We ran GGA-PBEsol on Pt7LiCu4 [Pmm2] and found that its calculated density is 16.47 g/cm^3, its mean nearest-neighbour distance is 2.604 Å, its lattice parameter along the a axis is 2.719 Å, its lattice parameter b is 8.115 Å, its length of lattice vector c is 7.435 Å and its average of the 12 shortest interatomic distances from the Pt site is 2.702 Å.
We ran WC on Ga2AlP3 [Cm] (at 1 GPa) and found that its orientationally averaged effective hole mass (harmonic average) is 0.308 m₀.